Simulation summary

## beta-Nb2N
GGA-PBEsol results
K_0: 277 GPa